Calculated properties

When O in an interstitial position in wurtzite aluminum nitride in P6_3mc (q = -2) is calculated with r²SCAN, the distance from O to Al (the 4th to 6th nearest Al) is 2.44 Å and the stretching force constant between O and Al (the 4th to 6th nearest Al) is -3.2 eV/Å².